Within HSE06+D3(BJ), P_Ge (site 2 of 2) in monoclinic GeNO2 (space group Pm) (1 in 8) is found to have a computed widest gap near the Fermi level of 4.571 eV and a computed gap between filled and empty levels of 0.000 eV.
Within SG4, the (11-20) surface of Ti2PdN (space group P63/mmc) (7.4 Å film) is found to have a work function of 3.41 eV.